compound; symmetry; functional; result
FeRhPt2; P4/mmm; DFT-r2SCAN; net magnetic moment 1.17 μB/atom
Ca5YSe6; C2/m; r²SCAN+rVV10; bulk modulus 59 GPa
NpSe2Br2; C2/m; r²SCAN+rVV10; "elastic constant (C11) 33.8 GPa; elastic constant (C12) 17.2 GPa; elastic constant (C13) 5.4 GPa; elastic constant (C22) 42.9 GPa; elastic constant (C23) 10.1 GPa; elastic constant (C33) 24.2 GPa"
TiMnC; P-62m; DFT-r2SCAN; "reflectance (450 nm) 53 %; reflectance (550 nm) 58 %; reflectance (633 nm) 55 %; reflectance (650 nm) 54 %"
RbIrH2Cl8; P-1; r²SCAN+rVV10; "electron mass (at 7° from b) 17 m_e; electron mass (at 21° from [10−1]) 26 m_e"
C11H9NO4; P2_1; r²SCAN+rVV10; "electrons per atom (filled shells, N 2p) 3.6; band centre from the valence band top (filled shells, N 2p) -5.40 eV"
MgBe2Se3; Cc; DFT-r2SCAN; "electron density of states mass 0.39 m_e; effective density of conduction states at 300 K 6.2e+18 per cm³; distance to the next conduction band 1.45 eV; hole mass 0.78 m_e; hole density of states mass 1.3 m_e; effective density of valence states at 300 K 3.9e+19 per cm³"
MgAl6O10; Cm; DFT-r2SCAN; "mean Bader basin volume (Mg) 4.9 Å³; mean Bader basin volume (Al) 3.3 Å³; mean Bader basin volume (O) 13.4 Å³"
NiBO3; R-3c; r²SCAN+U; "colour CIELAB (L*) 55; colour CIELAB (a*) -1; colour CIELAB (b*) 22; colour CIELAB (C*) 22"
Sr2Pd5Au12; R-3m; DFT-r2SCAN; resistivity times mean free path along worst axis 22.7 ×10⁻¹⁶ Ω m²
NiPtHfO6; P4_2nm; r²SCAN+U; "bulk over shear modulus 2.29; longitudinal sound speed 5.57 km/s; transverse sound speed 2.93 km/s; mean sound speed 3.27 km/s; Debye temperature 435 K; minimum lattice thermal conductivity 1.3 W/(m K)"
BiMgF5; C2/c; DFT-HSE06; computed band gap 6.46 eV